GGA-PBEsol run on La4Y6Pd3Pt (#1) finished: mean distance from Pd to its 7 nearest neighbours = 2.950 Å